near-interface V_N in a SiO2/Si3N4 stack (at a depth of 5.0 Å in amorphous Si3N4 from interface 2, 3-fold coordinated by Si) was studied in hybrid DFT (HSE06) (remark: one site in one model; the glass itself may hold the carrier; not converged with the cell's size; this method missed its lab check), where its vertical trap level E_T − E_V(a-Si3N4) for charge -1 → -2 equals 5.00 eV, its lattice relaxation energy following the vertical -1 → -2 transition equals 0.78 eV, its vertical trap level E_T − E_V(a-Si3N4) for charge -2 → -1 equals 3.29 eV, its lattice relaxation energy following the vertical -2 → -1 transition equals 0.94 eV and its mass-weighted displacement ΔQ between charge states -1 and -2 equals 3.4 amu^½ Å.